Computed values

crystal	space group	case	theory	result
Sc6Mg6ReAu11Sn12	#6	-	DFT-r2SCAN	density 8.61 g/cm³; energy above competing phases 69 meV/atom; cohesive energy 3.86 eV/atom; states at Fermi level 0.41 per eV per atom
Ca2AlTaO6	#146	-	DFT-r2SCAN	magnetic moment 0.00 μB/atom
PaVO5	#62	-	DFT-r2SCAN	shear modulus 25 GPa; Young's modulus 59 GPa
TlHoW2O8	#15	neutral V_Tl defect, Tl-rich	DFT-r2SCAN	formation energy 3.20 eV
LiZr2Ta2C3O2	R-3m	-	DFT-r2SCAN	shear modulus 110 GPa; Young's modulus 277 GPa
HfPt	#194	-	DFT-r2SCAN	bulk modulus 173 GPa
Cs2Rb6K6Si4Te3F24	#107	-	DFT-HSE06	calculated least direct gap 2.94 eV; calculated band gap with spin-orbit coupling 2.70 eV
LiGa2PN4	#82	-	DFT-HSE06	calculated band gap 4.26 eV